Calculated properties

We ran r2SCAN molecular dynamics on the recoil ejection of GeCl from the surface of Cl-passivated 2×1 Ge(100) surface with each dimer atom capped by a single Cl (GeCl as a whole, 10.4 eV at 50° off the outward normal, random open azimuth, 3 Ge-Ge bonds to substrate, Ge 2.03 Å below the highest atom, lateral cell 1.28 nm², T 0 K, one MD run) and found that its gain in potential energy (at 19.91 fs) is 1.70 eV, its gain in potential energy (at 40.08 fs) is 3.50 eV, its gain in potential energy (at 61.48 fs) is 3.88 eV, its gain in potential energy (at 84.84 fs) is 3.78 eV, its gain in potential energy (at 106.15 fs) is 3.73 eV and its gain in potential energy (at 126.77 fs) is 3.86 eV.

When the gas-phase dissociative electron attachment e⁻ + MnCp(CO)2(N2) → Mn(CO)2(N2)⁻ + Cp is calculated with B2GP-PLYP-D3(BJ)//ωB97X-D3(BJ) (remark: not checked against measurements; the double hybrid and the other functionals disagree; a ground state's spin is unsure), the thermochemical threshold energy at 0 K is 5.26 eV.

We ran PBEsol on the band of the Si-O stretch of OH bonded to Hf and Si (one mode per cell) at the reacting site after the step O-HfCl3* + HCOOH → O-HfCl2(O2CH)* + HCl (earlier: HfCl4 binds at O-H and loses Cl as HCl) on α-cristobalite SiO₂(101) with a single-silanol density of 4.9 nm⁻² (slab model with a cell area of 1.6 nm²) (remark: not checked against measurements; another conformer than in r2SCAN+rVV10; the product may have lower forms) and found that its infrared intensity (per cell, field normal to the surface) is 40 km/mol.

We ran r2SCAN-D4/SMD//B3LYP-D4 on Ge–Si bond cleavage in Ge(SiH₃)(OH)₂-SiH₃ (a cluster model of SiGe) by OH⁻ in aqueous solution (1 extra explicit H2O, 1 M etchant, associative mechanism) (remark: this method missed its lab check; with so few waters the separated reactants lie too high, so the etchant seems too reactive) and found that its Gibbs energy of the product complex relative to the separated reactants (25 °C) is -36.2 kJ/mol.

When Al-doped ferroelectric orthorhombic ZrO₂ (Pca2_1) with 12.5% of the cations substituted, the dopants clustered on neighboring sites and charge-compensating vacancies on 3.12% of the O sites (no external stress, supercell composition Zr₂₈Al₄O₆₂) is calculated with r2SCAN+rVV10, the effective coordination number of Al is 4.9, the mean bond length of Al is 1.886 Å, the effective coordination number of Zr is 6.5, the mean bond length of Zr is 2.135 Å, the effective coordination number of O is 3.2 and the mean bond length of O is 2.096 Å.

When the reaction N-H* + Al(NMe2)3 → N-Al(NMe2)2* + HNMe2 (first ligand exchange) on (0001)-oriented beta-Si₃N₄ with surface concentrations of 6.0 NH₂/nm2 and 6.0 NH/nm2 (computational cell spanning 1.50 nm^2) is calculated with HSE06-D3(BJ)//r2SCAN+rVV10, the computed gap of the thin slab with its surface states (before the step) is 4.14 eV, the highest occupied level of the slab (before the step, relative to vacuum) is -4.86 eV, the lowest unoccupied level of the slab (before the step, relative to vacuum) is -0.72 eV, the computed gap of the thin slab with its surface states (at the transition state) is 4.14 eV, the computed gap of the thin slab with its surface states (after the step, with any gaseous product gone) is 4.22 eV and the highest occupied level of the slab (after the step, with any gaseous product gone, relative to vacuum) is -5.02 eV.

We ran r2SCAN on a defect pair of a B-on-Be substitution and the H interstitial (B_{Be}–Hᵢ) in wurtzite BeO (in the q = 0 charge state) and found that its Bader charge of O (one atom 1.6 Å from the defect's centre) is -1.68 e, its Bader charge of O (mean over 2 atoms 1.7 Å from the defect's centre) is -1.68 e, its Bader charge of Be (mean over 2 atoms 1.8 Å from the defect's centre) is 1.73 e, its Bader charge of O (mean over 3 atoms 2.3 Å from the defect's centre) is -1.71 e, its Bader charge of Be (mean over 2 atoms 2.3 Å from the defect's centre) is 1.72 e and its Bader charge of Be (one atom 2.7 Å from the defect's centre) is 1.72 e.

We ran binary-encounter-Bethe (BEB) theory on G0W0 levels//ωB97X-D3(BJ) on gaseous NbCl4(NHMe) (name: tetrachloro(methylamido)niobium) (remark: not checked against measurements) and found that its total electron-impact ionization cross section at 12 eV is 0.465 Å², its total electron-impact ionization cross section at 15 eV is 3.48 Å², its total electron-impact ionization cross section at 20 eV is 9.29 Å², its total electron-impact ionization cross section at 30 eV is 16.9 Å², its total electron-impact ionization cross section at 50 eV is 22.8 Å² and its total electron-impact ionization cross section at 70 eV is 23.8 Å².

When gaseous GaCl2(hmds) (name: (bis(trimethylsilyl)amido)dichlorogallium) is calculated with G0W0@ωB97X-D3(BJ)//ωB97X-D3(BJ), the binding energy of occupied level 1 (counted from the highest, with levels of like energy grouped) is 9.4 eV.

When a suspended 0.65 nm diameter [0001]-oriented nanowire of hexagonal TaSi₂ (space group P6₂22) (15 atoms per unit cell, composition Ta₅Si₁₀, T = 300 K, transport along the wire axis) is calculated with PBEsol + non-self-consistent spin-orbit coupling on rescaled r2SCAN geometries (remark: not checked against measurements; partly reconstructed from the ideal cut), the ballistic conductance is 2.02 G₀, the ballistic conductance per cross-sectional area is 0.475 ×10¹⁵ S/m², the ratio to the bulk's ballistic conductance per area is 1.41 and the ratio to the bulk's conductivity (at the same constant relaxation time) is 0.936.

When a Sn-on-Se substitution (SnSe) in cubic MgZn₃Se₄ (space group P4̄3m) (atomically ordered alloy, growth limit most favourable to defect formation, tin and selenium chemical potentials of 0 and -1.7 eV, respectively, measured from the elements) is calculated with r2SCAN with HSE06 band edges (remark: not checked against measurements), the formation energy with Fermi level in mid gap is 2.57 eV.

When a defect pair of a Hf-on-Al substitution and the H interstitial (Hf_{Al}–Hᵢ) in θ-Al₂O₃ (charge +1, spin 1/2, on the Al site with 6 O at a mean 1.93 Å, about Cs symmetry, nucleus: Al with 6 O at 1.82 to 2.02 Å, 4.09 Å from the atom with the most spin, mean of 2 alike) is calculated with r2SCAN on HSE06 geometries (remark: this charge is never the stable one), the quadrupole coupling eQVzz/h of ²⁷Al is -4.36 MHz and the net spin on the atom (in its Voronoi cell) is 0.009 electrons.

We ran ωB97M-V/SMD//B3LYP-D4 on SiH(OH)₂-GeH₃ + OH⁻ + N(CH₃)₄⁺ in water, first intermediate of Si-Ge bond cleavage (cluster model of SiGe) (3 further explicit waters, etchant at 1 mol/L, its parts already together, associative path; at this point: adduct) and found that its Si-Ge Wiberg bond order (bond to the leaving group) is 0.62, its intrinsic atomic orbital charge on the central Si is 1.42 e and its intrinsic atomic orbital charge on the leaving Ge is -0.10 e.

When a freestanding (100) thin film (t = 1.1 nm) of cubic TaN (space group Fm3̄m) (5-atomic-layer-thick film) is calculated with RPBE on rescaled r2SCAN geometries (remark: not checked against measurements), the excess energy over the bulk crystal (0 K) is 0.105 eV/atom and the excess energy per nominal surface area (0 K) is 0.86 J/m².

We ran rev-vdW-DF2 on an individual manganese adatom on the surface of monolayer 1T-ZrS₂ (remark: the same calculation in r2SCAN+rVV10 missed its lab check on barriers; a closer site of lower spin may have been missed) and found that its hopping diffusion barrier in the easiest direction is 0.745 eV.

When Mg,W-codoped polar orthorhombic Hf₀.₅Zr₀.₅O₂ (Pca2₁) with 6.25% Mg and 6.25% W on the cation sites (stress-free, Hf₁₄Zr₁₄Mg₂W₂O₆₄ SQS supercell, one configuration) is calculated with r2SCAN (remark: not checked against measurements), the Hill bulk modulus is 186 GPa and the Hill shear modulus is 101 GPa.